Relaxed structures from a DFT study of Nb on Al's site in InAl7N8 (Cm)

They can include metastable forms and reference structures, such as a clean host or a free molecule. Learned potentials proposed many of the starting structures, and made any amorphous part.

A periodic cell (Al27In4N32Nb, charge -2), relaxed in r2SCAN with forces of up to 0.36 eV/Å left:
64
Lattice="-5.0701 6.3149 5.4776 5.0701 6.3149 -5.4776 -5.1002 6.3149 -5.4806" pbc="T T T"
Al -0.028 11.075 -8.257
N -0.724 9.489 -7.484
Al -2.61 9.502 -7.337
Al -2.527 12.633 -7.286
N -0.618 12.611 -7.262
Al -2.635 15.797 -7.296
N 1.846 6.312 -5.462
In -5.014 6.395 -5.467
In -0.076 9.422 -5.494
N 2.048 9.469 -5.496
N -3.221 9.655 -5.536
In -5.079 12.613 -5.464
N -2.971 12.661 -5.453
Al -0.024 12.611 -5.426
Al -5.124 15.825 -5.448
N -3.172 15.769 -5.438
Nb -2.95 7.743 -4.611
Al 2.453 7.883 -4.521
N -5.783 10.918 -4.498
Al -2.529 11.081 -4.527
N -0.66 11.148 -4.471
Al -2.524 14.212 -4.513
N -5.744 14.338 -4.508
N -5.801 17.273 -4.497
N -0.669 7.772 -4.425
N -5.879 8.098 -4.379
Al -5.093 11.003 -2.772
Al -5.08 14.246 -2.774
N -3.177 4.719 -2.715
Al 0.007 4.721 -2.675
N 1.91 4.78 -2.709
Al -5.149 7.882 -2.696
Al -0.039 7.86 -2.717
N 1.872 7.872 -2.672
N -3.187 11.004 -2.731
Al -0.041 11.071 -2.715
N -3.179 14.243 -2.728
N -3.246 7.934 -2.526
N -5.584 12.632 -1.994
N -0.794 12.591 -1.959
N -0.725 6.292 -1.938
N -5.824 9.486 -1.937
Al -7.515 12.6 -1.94
N -0.609 3.129 -1.81
Al -2.515 3.153 -1.822
Al -2.61 6.306 -1.796
Al -2.48 9.486 -1.803
N -0.571 9.472 -1.81
Al -2.67 12.621 -1.81
N -7.39 12.426 -0.148
Al -0.041 3.115 0.007
N -3.147 6.3 0.048
In -5.03 9.418 -0.014
N -2.936 9.486 0.019
Al -5.416 12.572 0.009
Al -2.553 4.695 0.938
Al -2.514 7.904 0.938
Al -2.571 11.093 0.94
N -5.718 7.753 1.039
Al -7.544 10.985 0.962
N -5.659 11.023 1.1
N -3.197 4.735 2.731
N -3.151 7.883 2.737
Al -5.081 7.831 2.818

A periodic cell (Al27In4N32Nb, charge -2, atomic moments summing to 1.4 μB), relaxed in r2SCAN with forces of up to 0.12 eV/Å left:
64
Lattice="-5.0701 6.3149 5.4776 5.0701 6.3149 -5.4776 -5.1002 6.3149 -5.4806" pbc="T T T"
Al -0.036 11.071 -8.243
N -0.734 9.488 -7.481
Al -2.623 9.51 -7.358
Al -2.526 12.634 -7.276
N -0.617 12.618 -7.264
Al -2.626 15.799 -7.287
N -3.25 9.663 -5.573
In -0.08 9.455 -5.494
N 2.032 9.491 -5.504
In -5.079 12.623 -5.458
In -5.005 6.468 -5.434
Al -0.028 12.619 -5.426
N -2.975 12.656 -5.445
Al -5.119 15.847 -5.441
N -3.167 15.78 -5.433
Nb -2.801 7.839 -4.591
Al 2.363 7.889 -4.509
N -5.783 10.929 -4.491
Al -2.534 11.068 -4.522
N -0.666 11.165 -4.457
Al -2.526 14.216 -4.513
N -5.741 14.353 -4.504
N -5.775 17.316 -4.497
N -0.525 7.775 -4.416
N -5.998 8.104 -4.365
Al -5.088 11.012 -2.767
Al -5.074 14.249 -2.772
N -3.183 4.73 -2.722
Al 0.009 4.727 -2.667
N 1.912 4.789 -2.719
Al -5.176 7.904 -2.717
Al -0.02 7.875 -2.683
N -3.184 11.008 -2.727
Al -0.037 11.082 -2.699
N -3.175 14.248 -2.726
N 1.872 7.874 -2.631
N -3.265 7.908 -2.51
N -5.577 12.638 -1.997
N -0.73 6.297 -1.93
N -5.814 9.5 -1.926
Al -7.504 12.602 -1.926
N -0.779 12.61 -1.935
N -0.614 3.133 -1.801
Al -2.521 3.161 -1.825
Al -2.615 6.301 -1.78
Al -2.48 9.474 -1.818
N -0.572 9.483 -1.798
Al -2.659 12.626 -1.806
N -7.353 12.451 -0.13
Al -0.087 3.102 0.038
In -5.014 9.423 -0.009
N -2.922 9.494 0.02
Al -5.364 12.566 0.01
N -3.247 12.617 0.005
N -3.151 6.305 0.061
Al -2.555 4.702 0.947
Al -2.512 7.911 0.942
Al -2.555 11.108 0.932
N -5.722 7.761 1.035
Al -7.523 10.991 0.961
N -5.647 11.021 1.105
N -3.191 4.74 2.743
N -3.157 7.882 2.743
Al -5.092 7.842 2.807

A periodic cell (Al27In4N32Nb, charge -4), relaxed in r2SCAN with forces of up to 0.30 eV/Å left:
64
Lattice="-5.0701 6.3149 5.4776 5.0701 6.3149 -5.4776 -5.1002 6.3149 -5.4806" pbc="T T T"
Al 0 11.083 -8.238
N -0.708 9.52 -7.56
Al -2.597 9.531 -7.348
Al 2.483 9.478 -7.269
N -0.59 12.618 -7.27
Al -2.491 12.618 -7.235
Al -2.587 15.8 -7.238
N -3.45 9.821 -5.68
In -5.047 6.587 -5.458
N 1.89 9.525 -5.523
In -0.394 9.341 -5.403
In -5.016 12.539 -5.441
N -2.917 12.617 -5.394
Al -5.073 15.84 -5.429
N -3.128 15.796 -5.389
Nb -2.813 8.027 -4.69
Al 2.082 7.862 -4.489
N -5.854 10.917 -4.461
Al -2.458 10.94 -4.505
Al -2.499 14.206 -4.507
N -5.688 14.313 -4.51
N -5.67 17.362 -4.525
N 0.125 7.604 -4.359
N -0.577 11.248 -4.443
N 1.933 4.8 -2.775
Al -5.204 7.912 -2.777
Al -5.099 11.018 -2.766
Al -5.07 14.251 -2.751
N -3.165 4.746 -2.721
Al 0.014 4.731 -2.691
N -3.208 11.024 -2.738
Al 0.009 11.083 -2.705
N -3.173 14.225 -2.725
Al 0.052 7.851 -2.599
N -3.289 7.877 -2.525
N 1.921 7.875 -2.441
Al -2.429 9.44 -1.959
N -0.731 12.619 -1.967
N -0.722 6.284 -1.903
N -5.784 9.506 -1.919
Al -7.516 12.626 -1.867
N -5.608 12.635 -1.916
Al -2.603 12.597 -1.853
N -0.679 3.139 -1.843
Al -2.605 6.317 -1.787
N -0.519 9.489 -1.783
N -3.148 12.491 -0.091
Al -0.182 3.057 0.041
Al -5.061 6.332 0.038
In -4.932 9.436 -0.027
N -2.84 9.468 -0.023
N -7.599 12.513 -0.038
Al -5.149 12.527 0.005
N -3.128 6.329 0.058
Al -2.629 4.681 0.939
Al -2.462 7.899 0.931
Al -2.455 11.083 0.89
N -5.69 7.803 1.015
Al -7.518 11.012 0.988
N -1.107 1.745 1.122
N -5.652 11.041 1.054
N -3.142 7.892 2.74
N -3.158 4.747 2.791
Al -5.082 7.871 2.791

A periodic cell (Al27In4N32Nb, charge -4, atomic moments summing to 1.2 μB), relaxed in r2SCAN with forces of up to 0.22 eV/Å left:
64
Lattice="-5.0701 6.3149 5.4776 5.0701 6.3149 -5.4776 -5.1002 6.3149 -5.4806" pbc="T T T"
Al -0.004 11.096 -8.27
N -0.696 9.534 -7.595
Al 2.496 9.485 -7.265
N -0.591 12.628 -7.278
Al -2.6 15.825 -7.253
Al -2.594 9.439 -7.236
Al -2.494 12.622 -7.248
N -3.471 9.829 -5.576
In -4.989 6.569 -5.464
In -0.326 9.354 -5.489
N 1.908 9.523 -5.507
In -5.051 12.558 -5.438
Al -0.02 12.621 -5.441
N -2.95 12.66 -5.415
N -3.144 15.8 -5.403
Al -5.093 15.857 -5.447
Nb -2.64 7.847 -4.734
Al 2.114 7.862 -4.494
N -5.881 10.94 -4.453
Al -2.536 11.026 -4.52
N -0.649 11.194 -4.459
Al -2.515 14.221 -4.51
N -5.703 14.336 -4.536
N -5.697 17.368 -4.543
N 0.015 7.62 -4.367
Al -5.188 7.928 -2.767
Al -5.1 11.032 -2.772
Al -5.064 14.265 -2.784
N -3.163 4.749 -2.725
N 1.959 4.77 -2.708
N -3.193 11.021 -2.731
Al -0.027 11.091 -2.709
N -3.167 14.245 -2.727
Al 0.052 4.704 -2.643
Al 0.046 7.844 -2.606
N -3.292 7.936 -2.521
N 1.925 7.886 -2.493
N -0.763 12.622 -1.966
N -5.569 12.654 -1.997
N -0.727 6.277 -1.905
N -5.798 9.523 -1.924
Al -2.474 9.469 -1.866
Al -7.508 12.679 -1.869
N -0.668 3.124 -1.805
Al -2.619 6.336 -1.805
N -0.555 9.482 -1.808
Al -2.628 12.613 -1.826
N -7.255 12.404 -0.077
N -3.18 12.512 -0.053
N -3.155 6.327 0.044
In -4.946 9.396 -0.032
N -2.859 9.486 0.002
Al -5.247 12.495 0.011
Al -0.186 3.113 0.062
Al -2.478 7.907 0.925
Al -2.485 11.09 0.935
Al -2.642 4.703 0.952
N -5.717 7.77 1.012
Al -7.459 10.967 1.008
N -1.03 1.758 1.1
N -5.587 10.958 1.122
N -3.172 7.896 2.684
N -3.193 4.772 2.79
Al -5.093 7.862 2.786

A periodic cell (Al27In4N32Nb, charge -3, atomic moments summing to 0.6 μB), relaxed in r2SCAN with forces of up to 0.15 eV/Å left:
64
Lattice="-5.0701 6.3149 5.4776 5.0701 6.3149 -5.4776 -5.1002 6.3149 -5.4806" pbc="T T T"
Al -0.009 11.081 -8.246
N -0.73 9.513 -7.541
Al -2.621 9.523 -7.341
Al 2.508 9.483 -7.277
N -0.592 12.619 -7.267
Al -2.591 15.807 -7.257
Al -2.497 12.63 -7.247
N -3.383 9.753 -5.609
In -0.293 9.363 -5.464
N 1.926 9.525 -5.522
In -5.022 6.555 -5.443
In -5.058 12.581 -5.444
Al -0.014 12.617 -5.431
N -2.955 12.651 -5.415
N -3.139 15.806 -5.408
Al -5.087 15.852 -5.44
Nb -2.75 7.886 -4.667
Al 2.119 7.865 -4.497
N -5.834 10.928 -4.47
Al -2.528 11.032 -4.523
N -0.652 11.182 -4.456
Al -2.513 14.221 -4.508
N -5.708 14.341 -4.514
N -5.704 17.349 -4.519
N 0.042 7.642 -4.376
Al -5.2 7.911 -2.758
Al -5.084 11.016 -2.771
Al -5.066 14.255 -2.769
N -3.169 4.748 -2.726
Al 0.018 4.729 -2.673
N 1.93 4.801 -2.741
N -3.183 11.008 -2.738
Al -0.019 11.078 -2.706
N -3.17 14.241 -2.726
Al 0.048 7.85 -2.608
N -3.263 7.918 -2.541
N 1.926 7.881 -2.493
N -5.576 12.638 -1.979
N -0.746 12.613 -1.958
N -0.732 6.289 -1.911
N -5.785 9.51 -1.921
Al -2.462 9.465 -1.851
Al -7.496 12.619 -1.904
N -0.65 3.134 -1.822
Al -2.616 6.322 -1.789
N -0.551 9.48 -1.798
Al -2.618 12.609 -1.833
N -7.344 12.496 -0.08
N -3.176 12.517 -0.065
Al -0.163 3.094 0.039
In -4.965 9.411 -0.015
N -2.875 9.476 0.013
Al -5.246 12.523 0.003
N -3.146 6.323 0.06
Al -2.606 4.688 0.939
Al -2.481 7.903 0.943
Al -2.49 11.095 0.913
N -5.707 7.767 1.024
Al -7.498 11.001 0.986
N -1.03 1.769 1.106
N -5.631 11.003 1.09
N -3.147 7.89 2.744
N -3.178 4.749 2.774
Al -5.086 7.856 2.798

A periodic cell (Al27In4N32Nb, charge -3, atomic moments summing to 1.9 μB), relaxed in r2SCAN with forces of up to 0.11 eV/Å left:
64
Lattice="-5.0701 6.3149 5.4776 5.0701 6.3149 -5.4776 -5.1002 6.3149 -5.4806" pbc="T T T"
Al -0.024 11.081 -8.246
N -0.722 9.504 -7.498
Al -2.622 9.468 -7.288
Al -2.509 12.631 -7.266
N -0.602 12.627 -7.27
Al -2.618 15.817 -7.277
N -3.332 9.776 -5.57
In -0.137 9.421 -5.487
N 1.996 9.496 -5.493
In -4.97 6.502 -5.447
In -5.066 12.6 -5.443
Al -0.022 12.619 -5.434
N -2.963 12.675 -5.435
N -3.159 15.779 -5.423
Al -5.109 15.853 -5.447
Nb -2.659 7.796 -4.703
Al 2.329 7.885 -4.501
N -5.819 10.932 -4.474
Al -2.546 11.068 -4.515
N -0.665 11.166 -4.463
Al -2.519 14.222 -4.509
N -5.725 14.354 -4.515
N -5.742 17.335 -4.509
N -0.395 7.701 -4.401
N -6.022 8.09 -4.372
Al -5.092 11.025 -2.768
Al -5.067 14.262 -2.776
N -3.173 4.73 -2.716
N 1.944 4.778 -2.709
Al -5.15 7.924 -2.74
Al 0.003 7.858 -2.658
N -3.188 11.027 -2.72
Al -0.035 11.088 -2.703
N -3.167 14.257 -2.721
Al 0.042 4.708 -2.641
N 1.89 7.879 -2.602
N -3.276 7.936 -2.503
N -5.56 12.654 -2.01
N -0.718 6.284 -1.915
N -5.811 9.513 -1.928
Al -7.502 12.644 -1.908
N -0.778 12.614 -1.945
N -0.624 3.124 -1.786
Al -2.526 3.167 -1.803
Al -2.614 6.328 -1.806
Al -2.481 9.475 -1.845
N -0.562 9.482 -1.807
Al -2.65 12.628 -1.805
N -7.273 12.351 -0.144
N -3.149 6.312 0.047
In -4.979 9.401 -0.025
N -2.89 9.502 0.01
Al -5.313 12.515 0.007
N -3.223 12.594 0
Al -0.084 3.108 0.063
Al -2.498 7.915 0.925
Al -2.526 11.102 0.942
Al -2.581 4.708 0.951
N -5.718 7.759 1.028
Al -7.481 10.96 0.987
N -5.6 10.974 1.131
N -3.167 7.89 2.698
N -3.196 4.757 2.753
Al -5.089 7.848 2.801

A periodic cell (Al27In4N32Nb, charge -1, atomic moments summing to 0.9 μB), relaxed in r2SCAN with forces of up to 0.13 eV/Å left:
64
Lattice="-5.0701 6.3149 5.4776 5.0701 6.3149 -5.4776 -5.1002 6.3149 -5.4806" pbc="T T T"
Al -0.033 11.042 -8.199
Al -2.635 9.511 -7.36
N -0.739 9.476 -7.437
Al -2.537 12.619 -7.285
N -0.633 12.605 -7.272
Al -2.648 15.791 -7.289
N -3.31 9.693 -5.604
In -4.989 6.341 -5.476
N 1.934 6.317 -5.462
N 2.084 9.465 -5.482
In -5.069 12.629 -5.473
In -0.063 9.433 -5.445
N -2.966 12.636 -5.448
Al -0.029 12.628 -5.435
N -3.165 15.748 -5.432
Al -5.105 15.797 -5.426
N -0.617 7.69 -4.475
Al 2.532 7.891 -4.523
Nb -2.793 8.023 -4.456
N -5.798 10.959 -4.468
Al -2.522 11.029 -4.5
N -0.644 11.175 -4.46
Al -2.533 14.199 -4.518
N -5.748 14.324 -4.465
N -5.731 17.284 -4.468
N -5.731 8.044 -4.448
N 1.894 4.782 -2.752
N -3.188 4.724 -2.715
Al -0.018 4.755 -2.733
Al -5.172 7.899 -2.66
Al -0.027 7.87 -2.735
N 1.904 7.868 -2.701
Al -5.108 11.026 -2.737
N -3.205 11.058 -2.697
Al -0.011 11.072 -2.714
Al -5.098 14.228 -2.725
N -3.186 14.229 -2.716
N -3.305 7.906 -2.441
N -0.626 3.16 -1.85
N -0.727 6.309 -1.947
N -5.84 9.49 -1.946
Al -2.454 9.488 -1.853
Al -7.554 12.597 -1.883
N -5.642 12.627 -1.855
N -0.71 12.634 -1.941
Al -2.531 3.156 -1.834
Al -2.615 6.294 -1.77
N -0.534 9.476 -1.794
Al -2.601 12.639 -1.818
N -7.945 12.446 -0.111
Al -0.098 3.209 -0.014
In -5.018 9.45 -0.027
N -2.915 9.498 0.012
Al -5.111 12.582 0.009
N -3.155 6.304 0.063
Al -2.521 7.906 0.947
Al -7.578 10.997 0.943
Al -2.507 11.08 0.937
Al -2.564 4.72 0.956
N -5.723 7.783 1.012
N -5.705 11.112 1.008
N -3.181 4.732 2.74
Al -5.087 7.875 2.76
N -3.168 7.88 2.757

A periodic cell (Al27In4N32Nb, charge -1, atomic moments summing to 2 μB), relaxed in r2SCAN with forces of up to 0.15 eV/Å left:
64
Lattice="-5.0701 6.3149 5.4776 5.0701 6.3149 -5.4776 -5.1002 6.3149 -5.4806" pbc="T T T"
Al -0.023 11.058 -8.219
N -0.726 9.482 -7.473
Al -2.612 9.523 -7.367
Al -2.518 12.64 -7.295
N -0.604 12.622 -7.277
Al -2.624 15.782 -7.296
N -3.206 9.702 -5.582
In -0.068 9.467 -5.489
N 2.046 9.481 -5.499
In -5.073 12.612 -5.471
N -2.969 12.668 -5.464
In -5.058 6.412 -5.45
Al -5.139 9.432 -5.436
Al -0.02 12.629 -5.434
Al -5.105 15.805 -5.435
N -3.161 15.753 -5.44
Nb -2.815 7.907 -4.57
N -0.565 7.75 -4.452
Al 2.398 7.895 -4.513
N -5.768 10.931 -4.47
Al -2.527 11.111 -4.528
N -0.661 11.173 -4.453
Al -2.528 14.211 -4.516
N -5.743 14.323 -4.478
N -5.736 17.292 -4.487
N -5.95 8.055 -4.403
N -3.177 4.727 -2.719
Al -0.01 4.747 -2.711
N 1.902 4.792 -2.743
Al -5.127 7.91 -2.73
Al -0.029 7.869 -2.7
N 1.87 7.873 -2.666
Al -5.094 11.015 -2.739
N -3.175 11.023 -2.719
Al -0.013 11.069 -2.709
Al -5.089 14.227 -2.738
N -3.178 14.226 -2.718
N -3.223 7.922 -2.485
N -0.721 6.299 -1.939
N -5.809 9.482 -1.939
Al -7.554 12.581 -1.904
N -5.639 12.624 -1.863
N -0.719 12.621 -1.941
Al -2.514 3.156 -1.824
N -0.6 3.151 -1.817
Al -2.599 6.3 -1.773
Al -2.476 9.49 -1.776
N -0.571 9.479 -1.799
Al -2.605 12.629 -1.821
N -7.945 12.423 -0.127
In -5.036 9.452 -0.009
N -2.934 9.493 0.048
Al -5.14 12.597 0.023
N -3.18 12.613 0.002
N -3.145 6.301 0.064
Al -2.542 4.7 0.944
Al -2.515 11.088 0.946
N -5.719 7.778 1.027
Al -2.517 7.897 0.957
Al -7.584 10.985 0.951
N -5.715 11.12 1.03
N -3.177 4.72 2.731
Al -5.08 7.868 2.783
N -3.155 7.878 2.766

A periodic cell (Al27In4N32Nb, charge +1, atomic moments summing to 0.8 μB), relaxed in r2SCAN with forces of up to 0.26 eV/Å left:
64
Lattice="-5.0701 6.3149 5.4776 5.0701 6.3149 -5.4776 -5.1002 6.3149 -5.4806" pbc="T T T"
Al -0.033 11.038 -8.193
N -0.738 9.473 -7.433
Al -2.624 9.502 -7.347
Al -2.523 12.631 -7.299
N -0.604 12.624 -7.287
Al -2.632 15.791 -7.302
N 1.939 6.321 -5.454
In 0.013 9.468 -5.491
N 2.127 9.465 -5.473
N -3.239 9.598 -5.513
In -5.088 12.635 -5.474
N -2.983 12.654 -5.474
N -3.175 15.769 -5.452
Al -0.04 12.626 -5.433
Al -5.118 15.778 -5.43
N -0.64 7.752 -4.459
Nb -2.682 7.87 -4.524
Al 2.566 7.895 -4.521
N -5.677 8.005 -4.466
N -5.772 10.956 -4.461
Al -2.543 11.104 -4.523
N -0.671 11.145 -4.47
Al -2.545 14.21 -4.522
N -5.762 14.318 -4.461
N -5.75 17.251 -4.457
N -3.188 4.731 -2.715
Al -0.024 4.76 -2.727
N 1.889 4.776 -2.722
Al -5.145 7.911 -2.672
Al 0 7.868 -2.691
N 1.91 7.878 -2.72
Al -5.101 11.028 -2.728
N -3.183 11.034 -2.714
Al -0.017 11.063 -2.731
Al -5.103 14.229 -2.726
N -3.192 14.233 -2.718
N -3.215 7.945 -2.559
N -5.818 9.483 -1.951
N -0.723 12.628 -1.978
N -0.726 6.315 -1.949
Al -7.568 12.606 -1.906
Al -2.51 3.155 -1.835
N -0.598 3.162 -1.834
Al -2.604 6.29 -1.767
Al -2.481 9.525 -1.761
N -0.572 9.474 -1.807
N -5.657 12.627 -1.823
Al -2.613 12.642 -1.839
N -8.052 12.516 -0.083
Al -0.082 3.202 0.007
In -5.07 9.464 -0.005
N -2.964 9.489 0.043
Al -5.075 12.596 0.017
In -0.036 12.593 -0.03
N -3.164 6.311 0.054
Al -2.542 4.732 0.957
N -5.739 7.781 1.013
Al -2.535 7.898 0.961
Al -7.608 10.985 0.96
Al -2.532 11.06 0.969
N -5.74 11.156 1.006
N -3.181 4.739 2.748
Al -5.09 7.88 2.751
N -3.172 7.88 2.774

A periodic cell (Al27In4N32Nb, charge +2), relaxed in r2SCAN:
64
Lattice="-5.0701 6.3149 5.4776 5.0701 6.3149 -5.4776 -5.1002 6.3149 -5.4806" pbc="T T T"
Al -0.023 10.97 -8.214
N -0.746 9.459 -7.434
Al -2.629 9.466 -7.318
Al -2.591 12.597 -7.287
N -0.627 12.574 -7.263
Al -2.704 15.812 -7.282
N -2.975 6.323 -5.472
N 1.918 6.312 -5.454
N -3.171 9.472 -5.457
In 0.004 9.478 -5.496
N 2.12 9.473 -5.472
In -5.097 12.638 -5.472
N -2.984 12.627 -5.465
Al -0.033 6.319 -5.446
Al -0.019 12.613 -5.376
Al -5.121 15.781 -5.427
N -3.171 15.795 -5.44
Al -2.509 7.902 -4.583
N -0.652 7.788 -4.462
Al 2.465 7.889 -4.547
N -5.769 8.007 -4.518
N -5.751 10.925 -4.459
Al -2.551 11.051 -4.524
N -0.677 11.146 -4.461
Al -2.558 14.208 -4.521
N -5.758 14.321 -4.46
N -5.758 17.266 -4.463
N -3.192 4.722 -2.71
N 1.886 4.748 -2.718
Al -0.024 4.759 -2.729
Nb -5.14 7.907 -2.712
N -3.174 7.92 -2.718
Al -0.013 7.88 -2.719
N 1.933 7.876 -2.708
N -3.188 11.034 -2.712
Al -5.086 11.104 -2.736
Al -0.019 11.072 -2.731
Al -5.103 14.226 -2.721
N -3.193 14.23 -2.717
N -0.711 6.321 -1.958
N -0.73 12.637 -1.978
N -5.832 9.529 -1.934
Al -2.503 3.149 -1.832
N -0.585 3.163 -1.832
Al -2.574 6.265 -1.795
Al -2.46 9.529 -1.802
N -0.559 9.478 -1.807
Al -7.588 12.641 -1.835
N -5.671 12.641 -1.809
Al -2.614 12.644 -1.832
In 0.03 12.581 -0.062
Al -0.001 3.205 -0.019
N -3.154 6.31 0.029
N -2.954 9.474 0.002
In -5.052 9.491 0.06
Al -2.531 4.729 0.964
N -5.746 7.784 1.002
Al -2.529 7.894 0.96
Al -7.622 11.058 0.957
Al -2.534 11.056 0.958
N -5.75 11.179 1.009
N -3.175 4.762 2.768
Al -5.089 7.881 2.751
N -3.181 7.875 2.758

A periodic cell (Al27In4N32Nb, atomic moments summing to 1.5 μB), relaxed in r2SCAN with forces of up to 0.27 eV/Å left:
64
Lattice="-5.0701 6.3149 5.4776 5.0701 6.3149 -5.4776 -5.1002 6.3149 -5.4806" pbc="T T T"
Al -0.014 10.971 -8.19
N -0.742 9.431 -7.447
Al -2.62 9.464 -7.317
Al -2.518 12.573 -7.267
Al -2.687 15.845 -7.267
N -0.625 12.403 -7.157
N -2.957 6.318 -5.476
Al -0.045 6.318 -5.452
N 1.9 6.304 -5.462
N -3.157 9.476 -5.462
In -0.027 9.488 -5.497
N 2.077 9.495 -5.487
N -3.001 12.628 -5.449
Al -0.014 12.583 -5.387
Al -5.132 15.788 -5.422
N -3.192 15.793 -5.426
N -5.813 8.026 -4.685
Al 2.491 7.898 -4.587
N -0.638 7.79 -4.465
Al -2.526 7.896 -4.52
N -5.745 10.938 -4.469
Al -2.552 11.05 -4.515
Al -2.549 14.207 -4.527
N -5.758 14.319 -4.462
N -5.751 17.272 -4.456
N -0.685 11.137 -4.427
N -3.176 4.715 -2.717
N 1.89 4.744 -2.721
Al -0.017 4.764 -2.736
Nb -5.338 7.917 -2.707
N -3.1 7.904 -2.715
Al 0.01 7.875 -2.722
N 1.985 7.882 -2.711
N -3.186 11.032 -2.705
Al -5.088 11.102 -2.728
Al -0.027 11.069 -2.713
Al -5.091 14.222 -2.73
N -3.179 14.226 -2.715
N -0.697 6.318 -1.961
N -0.725 12.632 -1.97
N -0.582 3.175 -1.854
N -5.896 9.686 -1.859
Al -2.498 3.161 -1.832
Al -2.598 6.314 -1.826
Al -2.484 9.465 -1.828
N -0.547 9.47 -1.8
Al -7.583 12.642 -1.835
Al -2.605 12.631 -1.826
N -5.667 12.666 -1.823
Al 0.006 3.197 -0.026
N -3.139 6.311 0.037
In -0.002 6.324 -0.005
In -5.043 9.489 0.027
N -2.941 9.475 0.009
In -10.129 12.61 -0.041
Al -2.529 4.73 0.959
N -5.736 7.779 0.996
Al -2.529 7.891 0.958
Al -7.61 11.055 0.959
Al -2.529 11.061 0.957
N -5.739 11.174 1.011
Al -5.094 7.88 2.749
N -3.197 4.78 2.759
N -3.184 7.877 2.759

A periodic cell (Al27In4N32Nb, charge -2, atomic moments summing to 1.3 μB), relaxed in r2SCAN with forces of up to 0.35 eV/Å left:
64
Lattice="-5.0701 6.3149 5.4776 5.0701 6.3149 -5.4776 -5.1002 6.3149 -5.4806" pbc="T T T"
Al 0.009 11.005 -8.184
N -0.723 9.442 -7.451
Al -2.604 9.464 -7.314
Al -2.503 12.607 -7.29
Al -2.882 15.83 -7.296
N -0.62 12.45 -7.228
In -5.028 6.328 -5.458
Al -5.097 9.486 -5.451
N -3.141 9.47 -5.461
In -0.015 9.51 -5.489
N 2.091 9.488 -5.467
N -2.981 12.644 -5.469
N 1.915 6.297 -5.445
N -3.271 15.776 -5.425
N -5.811 8.018 -4.616
N -0.628 7.766 -4.522
Al -2.504 7.869 -4.543
Al 2.511 7.893 -4.541
N -5.74 10.97 -4.502
Al -2.542 11.068 -4.529
N -0.684 11.188 -4.477
Al -2.56 14.225 -4.515
N -5.716 14.266 -4.435
N -5.705 17.308 -4.427
Al -0.002 4.719 -2.766
N -3.018 7.837 -2.77
Al -0.074 7.856 -2.75
N -3.146 4.686 -2.719
N 1.902 4.743 -2.702
N 1.859 7.845 -2.721
Al -5.089 11.078 -2.741
N -3.165 11.076 -2.728
Al -0.098 11.089 -2.732
Al -5.072 14.216 -2.71
N -3.176 14.231 -2.684
Nb -5.24 8.195 -2.521
N -0.699 6.269 -1.995
N -6.197 9.798 -2.036
N -0.723 12.628 -1.911
Al -2.476 3.152 -1.812
N -0.562 3.166 -1.815
Al -2.59 6.294 -1.839
Al -2.639 9.425 -1.794
N -0.583 9.465 -1.836
Al -7.577 12.597 -1.843
Al -2.592 12.636 -1.807
N -5.651 12.656 -1.827
In 0.025 6.32 -0.051
In -4.932 9.363 -0.084
N -3.117 6.315 0.033
Al -5.094 6.389 0.024
N -7.994 12.599 -0.012
Al -5.096 12.582 0.014
N -2.694 9.492 0.114
Al -0.165 9.476 0.059
Al -7.589 10.999 0.927
Al -2.532 4.737 0.972
Al -2.486 7.875 0.987
N -5.697 11.077 0.958
Al -2.477 11.078 0.995
N -5.78 7.784 1.107
N -3.295 4.816 2.725
Al -5.087 7.868 2.792
N -3.166 7.864 2.787

A periodic cell (Al27In4N32Nb, charge -4), relaxed in r2SCAN with forces of up to 0.23 eV/Å left:
64
Lattice="-5.0701 6.3149 5.4776 5.0701 6.3149 -5.4776 -5.1002 6.3149 -5.4806" pbc="T T T"
Al 0.143 10.871 -8.273
N -0.735 9.447 -7.453
Al -2.567 12.811 -7.401
Al -2.62 9.528 -7.295
Al -2.708 15.782 -7.341
N 2.098 9.518 -5.477
In 0.003 9.565 -5.491
N -3.052 12.627 -5.484
N -3.199 15.756 -5.484
N 1.914 6.334 -5.45
Al -5.087 9.534 -5.437
N -3.14 9.496 -5.444
In -5.07 6.365 -5.327
N -0.675 7.786 -4.602
N -5.819 8.132 -4.571
Al -2.535 7.886 -4.537
Al 2.517 7.899 -4.464
N -5.719 11.006 -4.51
Al -2.566 11.098 -4.524
Al -2.541 14.183 -4.547
N -5.713 14.353 -4.46
N -5.72 17.228 -4.464
N -0.694 11.225 -4.438
N -3.006 4.533 -2.848
Al -0.06 4.717 -2.805
Al -0.25 7.903 -2.786
N 1.612 8.012 -2.789
Al -5.108 11.082 -2.767
N 1.832 4.76 -2.684
N -2.929 7.938 -2.738
N -3.19 11.061 -2.697
Al -0.055 11.112 -2.694
Al -5.087 14.216 -2.722
N -3.192 14.195 -2.69
Nb -5.346 7.561 -2.476
N -6.003 9.703 -2.093
N -0.797 6.262 -2.037
N -5.674 12.659 -1.852
Al -2.438 3.104 -1.817
N -0.543 3.173 -1.779
Al -2.786 6.257 -1.816
Al -2.536 9.475 -1.782
N -0.628 9.533 -1.803
Al -7.593 12.63 -1.833
Al -2.581 12.634 -1.793
N -0.696 12.641 -1.834
N -4.756 5.923 -1.649
In -5.049 9.184 -0.245
In -0.054 6.363 -0.105
Al -0.025 9.484 0.003
N -8.023 12.601 -0.002
Al -5.087 12.588 -0.009
Al -5.01 6.453 0.114
N -2.905 9.546 0.075
N -3.002 6.361 0.197
Al -7.511 10.975 0.865
N -5.648 11.046 0.873
Al -2.497 4.75 1.005
Al -2.494 7.961 1.002
Al -2.514 11.118 1.034
N -5.797 7.778 1.235
N -3.246 4.809 2.771
N -3.152 7.912 2.821
Al -5.066 7.888 2.868
